{"formula": "BaMn2Ge2", "sg": "I4/mmm", "case": "(100) face, 6.0 Å slab", "xc": "HSEsol", "remark": "doubtful", "E_vac − EF [eV]": 3.22}
{"formula": "IrAl3", "sg": "P63/mmc", "xc": "r2SCAN+SOC", "DOS within ~0.4 eV of EF [states/eV per atom]": 0.194}
{"formula": "RbGeO6I", "sg": "P312", "case": "(11-20) face, 7.6 Å slab", "xc": "LDA", "ionization potential (IP) [eV]": 6.34}
{"formula": "SrMoNiP2", "sg": "I-4m2", "case": "C_i^{0}, supercell size: 25 atoms", "xc": "HSE06", "DOS within ~0.4 eV of EF [states/eV per atom]": 0.309}
{"formula": "TaW2", "sg": "P63/mmc", "xc": "r2SCAN+SOC", "cell volume per atom [Å3/atom]": 17.3}
{"formula": "Fe6CoPtNi4", "sg": "Cm", "case": "neutral Pt-on-Ni antisite (site 1 of 4), 36-atom cell, from the pure elements", "xc": "HSE06", "remark": "doubtful: it includes the strain energy of another functional's geometry", "E_form [eV]": -0.67}
{"formula": "Y2Fe2In", "sg": "P2/m", "xc": "LDA", "DOS within ~0.4 eV of EF [states/eV per atom]": 0.940}
{"formula": "InSn5", "case": "(010)-oriented film, ~14 Å slab cut parallel to {110} of the tetragonal parent structure, with Ge occupying the outermost Sn sites", "xc": "r2SCAN", "DOS within ~0.2 eV of EF [states/eV per atom]": 0.460}
{"formula": "Cu3Ga", "sg": "Pmmn", "xc": "PBEsol", "DOS within ~0.4 eV of EF [states/eV per atom]": 0.294}
{"formula": "Al3AsP2", "sg": "Cc", "xc": "GFN1-xTB (tight binding)", "longitudinal wave speed cL in a polycrystal [km s⁻¹]": 6.437, "polycrystalline transverse sound velocity [km s⁻¹]": 3.544, "elastic Debye temperature θD [K]": 423.5}
{"formula": "PtTe", "sg": "P42/mmc", "case": "(101) face, 6.8 Å slab", "xc": "HISS+SOC", "E_vac − EF [eV]": 5.36}
{"formula": "ordered Ta1.5Nb1.5W2Mo2", "sg": "Cmmm", "xc": "HSE06", "formation energy per atom [eV/atom]": -0.07}